Computed values

ZrO2:Ga,Nb (3.12 and 3.12 cat%, respectively) in the monoclinic P21/c phase, zero external stress, random alloy modelled by one Zr30GaNbO64 SQS | r2SCAN+rVV10 | effective coordination of Ga atoms 5.7 | mean interatomic distance from Ga to its bonded neighbors 2.024 Å | effective coordination of Zr atoms 6.7 | mean interatomic distance from Zr to its bonded neighbors 2.139 Å | effective coordination of Nb atoms 6.4 | mean interatomic distance from Nb to its bonded neighbors 2.038 Å
B-substituted GaN in the layered hexagonal phase, kept flat, with B at 4.17% cation-site occupancy, zero external stress, random alloy modelled by one Ga46B2N48 SQS | r2SCAN+rVV10 | effective coordination of Ga atoms 3.4 | mean interatomic distance from Ga to its bonded neighbors 1.918 Å | effective coordination of B atoms 3.0 | mean interatomic distance from B to its bonded neighbors 1.521 Å | effective coordination of N atoms 3.1 | mean interatomic distance from N to its bonded neighbors 1.867 Å
GaN (wurtzite), Sc content 50% of cation sites, (0001)-oriented film at 0% biaxial strain, single Ga24Sc24N48 special quasirandom structure | r2SCAN+rVV10 | effective coordination of Ga atoms 4.0 | mean interatomic distance from Ga to its bonded neighbors 1.966 Å | effective coordination of Sc atoms 4.0 | mean interatomic distance from Sc to its bonded neighbors 2.087 Å | effective coordination of N atoms 3.9 | mean interatomic distance from N to its bonded neighbors 2.018 Å
wurtzite GaN with B on 4.17% of the cation sites, (0001) film at -2% biaxial strain, one quasi-random Ga46B2N48 cell | r2SCAN+rVV10 | effective coordination of Ga atoms 4.0 | mean interatomic distance from Ga to its bonded neighbors 1.922 Å | effective coordination of B atoms 4.0 | mean interatomic distance from B to its bonded neighbors 1.636 Å | effective coordination of N atoms 3.8 | mean interatomic distance from N to its bonded neighbors 1.897 Å
t-phase Hf0.5Zr0.5O2 (P42/nmc) with 6.25% Ga (cation-site basis) and 1.56% compensating O vacancies (O-site basis), in-plane lattice fixed to the polar phase's (001) plane at +1% biaxial strain, most stable orientation of this phase, one Hf15Zr15Ga2O63 special quasirandom structure | r2SCAN+rVV10 (remark: the tetragonal cell is distorted, and is tetragonal only on average; the atoms moved further after the cell was relaxed, which leaves some stress) | effective coordination of Ga atoms 4.2 | mean interatomic distance from Ga to its bonded neighbors 1.894 Å | effective coordination of Hf atoms 6.2 | mean interatomic distance from Hf to its bonded neighbors 2.114 Å | effective coordination of Zr atoms 6.3 | mean interatomic distance from Zr to its bonded neighbors 2.140 Å
Y-substituted Ga0.75Sc0.25N in the layered hexagonal phase, kept flat, with Y at 16.7% cation-site occupancy, zero external stress, random alloy modelled by one Ga28Sc12Y8N48 SQS | r2SCAN+rVV10 | effective coordination of Ga atoms 3.8 | mean interatomic distance from Ga to its bonded neighbors 2.006 Å | effective coordination of Y atoms 4.7 | mean interatomic distance from Y to its bonded neighbors 2.253 Å | effective coordination of Sc atoms 4.6 | mean interatomic distance from Sc to its bonded neighbors 2.137 Å
GaN (wurtzite), Gd content 16.7% of cation sites, (0001)-oriented film at -2% biaxial strain, single Ga40Gd8N48 special quasirandom structure | r2SCAN+rVV10 | effective coordination of Ga atoms 4.0 | mean interatomic distance from Ga to its bonded neighbors 1.944 Å | effective coordination of Gd atoms 4.0 | mean interatomic distance from Gd to its bonded neighbors 2.226 Å | effective coordination of N atoms 3.7 | mean interatomic distance from N to its bonded neighbors 1.961 Å
layered hexagonal (held flat) GaN with Lu on 8.33% of the cation sites, clamped to the wurtzite phase's (0001) plane at 0% biaxial strain, one quasi-random Ga44Lu4N48 cell | r2SCAN+rVV10 | effective coordination of Ga atoms 3.1 | mean interatomic distance from Ga to its bonded neighbors 1.849 Å | effective coordination of Lu atoms 4.3 | mean interatomic distance from Lu to its bonded neighbors 2.132 Å | effective coordination of N atoms 3.0 | mean interatomic distance from N to its bonded neighbors 1.857 Å
Hf0.5Zr0.5O2 in the polar orthorhombic Pca2_1 structure with Gd replacing 3.12% and Ga replacing 3.12% of the cations, charge-balanced by vacancies on 1.56% of the O sites, zero external stress, random alloy modelled by one Hf15Zr15GdGaO63 SQS | r2SCAN+rVV10 | effective coordination of Ga atoms 4.4 | mean interatomic distance from Ga to its bonded neighbors 1.941 Å | effective coordination of O atoms 3.4 | mean interatomic distance from O to its bonded neighbors 2.132 Å
rock salt GaN with Zn on 33.3% of the cation sites and Nb on 16.7% of the cation sites, stress-free, one quasi-random Ga24Zn16Nb8N48 cell | r2SCAN+rVV10 | effective coordination of Ga atoms 5.6 | mean interatomic distance from Ga to its bonded neighbors 2.103 Å | effective coordination of Nb atoms 5.2 | mean interatomic distance from Nb to its bonded neighbors 2.073 Å | effective coordination of Zn atoms 5.7 | mean interatomic distance from Zn to its bonded neighbors 2.195 Å
layered hexagonal (held flat) GaN with Sc on 16.7% of the cation sites, with the dopants filling adjacent basal planes in turn, stress-free, Ga40Sc8N48 cell | r2SCAN+rVV10 | effective coordination of Ga atoms 4.1 | mean interatomic distance from Ga to its bonded neighbors 1.998 Å | effective coordination of Sc atoms 4.2 | mean interatomic distance from Sc to its bonded neighbors 2.060 Å | effective coordination of N atoms 4.1 | mean interatomic distance from N to its bonded neighbors 2.006 Å
wurtzite GaN with Li on 12.5% of the cation sites and Nb on 12.5% of the cation sites, stress-free, one quasi-random Ga36Li6Nb6N48 cell | r2SCAN+rVV10 | effective coordination of Ga atoms 3.8 | mean interatomic distance from Ga to its bonded neighbors 1.939 Å | effective coordination of Nb atoms 3.8 | mean interatomic distance from Nb to its bonded neighbors 1.957 Å | effective coordination of Li atoms 3.7 | mean interatomic distance from Li to its bonded neighbors 2.021 Å
Gd-substituted Ga0.75Sc0.25N in the layered hexagonal phase, kept flat, with Gd at 16.7% cation-site occupancy, zero external stress, random alloy modelled by one Ga28Sc12Gd8N48 SQS | r2SCAN+rVV10 | effective coordination of Ga atoms 3.8 | mean interatomic distance from Ga to its bonded neighbors 2.001 Å | effective coordination of Gd atoms 4.7 | mean interatomic distance from Gd to its bonded neighbors 2.282 Å | effective coordination of Sc atoms 4.6 | mean interatomic distance from Sc to its bonded neighbors 2.136 Å
GaN (wurtzite), La content 33.3% of cation sites, (0001)-oriented film at +3% biaxial strain, single Ga32La16N48 special quasirandom structure | r2SCAN+rVV10 | effective coordination of Ga atoms 3.9 | mean interatomic distance from Ga to its bonded neighbors 1.997 Å | effective coordination of La atoms 4.1 | mean interatomic distance from La to its bonded neighbors 2.402 Å | effective coordination of N atoms 3.2 | mean interatomic distance from N to its bonded neighbors 2.038 Å
wurtzite GaN with a Sc cation site fraction of 41.7% and every dopant column along c fully occupied, unstrained Ga28Sc20N48 supercell | r2SCAN+rVV10 | effective coordination of Ga atoms 4.0 | mean interatomic distance from Ga to its bonded neighbors 1.957 Å | effective coordination of Sc atoms 4.0 | mean interatomic distance from Sc to its bonded neighbors 2.088 Å | effective coordination of N atoms 3.9 | mean interatomic distance from N to its bonded neighbors 2.002 Å
Sr-Sn co-doped wurtzite GaN with 25% Sr and 25% Sn on the cation sites, zero external stress, random alloy modelled by one Ga24Sr12Sn12N48 SQS | r2SCAN+rVV10 | effective coordination of Ga atoms 3.8 | mean interatomic distance from Ga to its bonded neighbors 1.971 Å | effective coordination of Sr atoms 4.1 | mean interatomic distance from Sr to its bonded neighbors 2.449 Å | effective coordination of Sn atoms 3.8 | mean interatomic distance from Sn to its bonded neighbors 2.074 Å
Sc-substituted GaN in the layered hexagonal phase, kept flat, with Sc at 25% cation-site occupancy, +3% biaxial strain relative to the wurtzite phase's (0001) plane, one Ga36Sc12N48 SQS cell | r2SCAN+rVV10 | effective coordination of Ga atoms 3.5 | mean interatomic distance from Ga to its bonded neighbors 1.940 Å | effective coordination of Sc atoms 4.5 | mean interatomic distance from Sc to its bonded neighbors 2.098 Å | effective coordination of N atoms 3.7 | mean interatomic distance from N to its bonded neighbors 1.974 Å
GaN (wurtzite), Yb content 4.17% of cation sites, zero external stress, random alloy modelled by one Ga46Yb2N48 SQS | r2SCAN+rVV10 | effective coordination of Ga atoms 4.0 | mean interatomic distance from Ga to its bonded neighbors 1.948 Å | effective coordination of Yb atoms 4.0 | mean interatomic distance from Yb to its bonded neighbors 2.154 Å | effective coordination of N atoms 3.9 | mean interatomic distance from N to its bonded neighbors 1.952 Å
Zn/O co-doped GaN (2.08% Zn on metal sites, 2.08% O on anion sites) constrained to the flat-layered hexagonal geometry, zero external stress, random alloy modelled by one Ga47ZnN47O SQS | r2SCAN+rVV10 | effective coordination of Ga atoms 3.5 | mean interatomic distance from Ga to its bonded neighbors 1.934 Å | effective coordination of Zn atoms 3.4 | mean interatomic distance from Zn to its bonded neighbors 1.990 Å | effective coordination of N atoms 3.5 | mean interatomic distance from N to its bonded neighbors 1.934 Å
Ga/Nb co-substituted Pca2₁ ZrO2 (Ga on 6.25% of cation sites, Nb on 6.25% of cation sites), zero external stress, random alloy modelled by one Zr28Ga2Nb2O64 SQS | r2SCAN+rVV10 | effective coordination of Ga atoms 5.5 | mean interatomic distance from Ga to its bonded neighbors 2.015 Å | effective coordination of Zr atoms 6.6 | mean interatomic distance from Zr to its bonded neighbors 2.139 Å | effective coordination of Nb atoms 6.3 | mean interatomic distance from Nb to its bonded neighbors 2.033 Å
ZB GaN containing 16.7% calcium and 16.7% hafnium (cation basis), zero external stress, random alloy modelled by one Ga32Ca8Hf8N48 SQS | r2SCAN+rVV10 | effective coordination of Ga atoms 3.9 | mean interatomic distance from Ga to its bonded neighbors 1.964 Å | effective coordination of Hf atoms 4.0 | mean interatomic distance from Hf to its bonded neighbors 2.047 Å | effective coordination of Ca atoms 4.0 | mean interatomic distance from Ca to its bonded neighbors 2.281 Å
zinc blende GaN with Ca on 8.33% of the cation sites and Hf on 8.33% of the cation sites, stress-free, one quasi-random Ga40Ca4Hf4N48 cell | r2SCAN+rVV10 | effective coordination of Ga atoms 4.0 | mean interatomic distance from Ga to its bonded neighbors 1.955 Å | effective coordination of Hf atoms 4.0 | mean interatomic distance from Hf to its bonded neighbors 2.039 Å | effective coordination of Ca atoms 4.0 | mean interatomic distance from Ca to its bonded neighbors 2.259 Å
GaN (wurtzite), Y content 16.7% of cation sites, (0001)-oriented film at -3% biaxial strain, single Ga40Y8N48 special quasirandom structure | r2SCAN+rVV10 | effective coordination of Ga atoms 4.0 | mean interatomic distance from Ga to its bonded neighbors 1.935 Å | effective coordination of Y atoms 4.0 | mean interatomic distance from Y to its bonded neighbors 2.189 Å | effective coordination of N atoms 3.7 | mean interatomic distance from N to its bonded neighbors 1.953 Å
layered hexagonal (held flat) GaN with La on 25% of the cation sites, stress-free, one quasi-random Ga36La12N48 cell | r2SCAN+rVV10 | effective coordination of Ga atoms 3.4 | mean interatomic distance from Ga to its bonded neighbors 1.954 Å | effective coordination of La atoms 4.3 | mean interatomic distance from La to its bonded neighbors 2.389 Å | effective coordination of N atoms 2.9 | mean interatomic distance from N to its bonded neighbors 1.973 Å
rock-salt Ga0.75Sc0.25N doped with 8.33 at.% Al (cation basis), zero external stress, random alloy modelled by one Ga32Sc12Al4N48 SQS | r2SCAN+rVV10 | effective coordination of Ga atoms 5.9 | mean interatomic distance from Ga to its bonded neighbors 2.121 Å | effective coordination of Sc atoms 6.0 | mean interatomic distance from Sc to its bonded neighbors 2.188 Å | effective coordination of Al atoms 6.0 | mean interatomic distance from Al to its bonded neighbors 2.075 Å
Zn-Hf co-doped wurtzite GaN with 4.17% Zn and 4.17% Hf on the cation sites, zero external stress, random alloy modelled by one Ga44Zn2Hf2N48 SQS | r2SCAN+rVV10 | effective coordination of Ga atoms 4.0 | mean interatomic distance from Ga to its bonded neighbors 1.946 Å | effective coordination of Zn atoms 4.0 | mean interatomic distance from Zn to its bonded neighbors 2.024 Å | effective coordination of Hf atoms 4.0 | mean interatomic distance from Hf to its bonded neighbors 2.036 Å
Hf0.5Zr0.5O2 in the polar orthorhombic Pca2_1 structure with La replacing 6.25% and Ga replacing 6.25% of the cations, charge-balanced by vacancies on 3.12% of the O sites, zero external stress, random alloy modelled by one Hf14Zr14La2Ga2O62 SQS | r2SCAN+rVV10 | effective coordination of Ga atoms 4.7 | mean interatomic distance from Ga to its bonded neighbors 1.956 Å | effective coordination of O atoms 3.2 | mean interatomic distance from O to its bonded neighbors 2.126 Å
t-phase Hf0.5Zr0.5O2 (P42/nmc) with 6.25% Ga (cation-site basis) and 1.56% compensating O vacancies (O-site basis), zero external stress, random alloy modelled by one Hf15Zr15Ga2O63 SQS | r2SCAN+rVV10 | effective coordination of Ga atoms 4.0 | mean interatomic distance from Ga to its bonded neighbors 1.891 Å | effective coordination of Hf atoms 6.4 | mean interatomic distance from Hf to its bonded neighbors 2.127 Å | effective coordination of Zr atoms 6.6 | mean interatomic distance from Zr to its bonded neighbors 2.149 Å
La-substituted GaN in the layered hexagonal phase, kept flat, with La at 8.33% cation-site occupancy, -2% biaxial strain relative to the wurtzite phase's (0001) plane, one Ga44La4N48 SQS cell | r2SCAN+rVV10 | effective coordination of Ga atoms 3.2 | mean interatomic distance from Ga to its bonded neighbors 1.864 Å | effective coordination of La atoms 3.5 | mean interatomic distance from La to its bonded neighbors 2.312 Å | effective coordination of N atoms 3.0 | mean interatomic distance from N to its bonded neighbors 1.864 Å
Nd-substituted GaN in the layered hexagonal phase, kept flat, with Nd at 4.17% cation-site occupancy, zero external stress, random alloy modelled by one Ga46Nd2N48 SQS | r2SCAN+rVV10 | effective coordination of Ga atoms 3.5 | mean interatomic distance from Ga to its bonded neighbors 1.943 Å | effective coordination of Nd atoms 4.4 | mean interatomic distance from Nd to its bonded neighbors 2.278 Å | effective coordination of N atoms 3.4 | mean interatomic distance from N to its bonded neighbors 1.945 Å
wurtzite GaN with Mg on 8.33% of the cation sites and Zr on 8.33% of the cation sites, (0001) film at -2% biaxial strain, one quasi-random Ga40Mg4Zr4N48 cell | r2SCAN+rVV10 | effective coordination of Ga atoms 4.0 | mean interatomic distance from Ga to its bonded neighbors 1.932 Å | effective coordination of Mg atoms 4.0 | mean interatomic distance from Mg to its bonded neighbors 2.033 Å | effective coordination of Zr atoms 4.0 | mean interatomic distance from Zr to its bonded neighbors 2.045 Å
B-substituted Ga0.75Sc0.25N in the layered hexagonal phase, kept flat, with B at 16.7% cation-site occupancy, zero external stress, random alloy modelled by one Ga28Sc12B8N48 SQS | r2SCAN+rVV10 | effective coordination of Ga atoms 3.5 | mean interatomic distance from Ga to its bonded neighbors 1.935 Å | effective coordination of B atoms 2.7 | mean interatomic distance from B to its bonded neighbors 1.468 Å | effective coordination of Sc atoms 4.1 | mean interatomic distance from Sc to its bonded neighbors 2.092 Å